DFT results

| formula | system | theory | net μ_spin per cell [μB] | maximum spin magnetic moment on a single atom [μB] |
|---|---|---|---|---|
| FeNiI4 (iron nickel iodide) | tellurium substituting for iodine (Te_I) (next to 3 Ni) in a sheet, doped with 6.25% tellurium | DFT-PBE | 21.04 | 3.166 |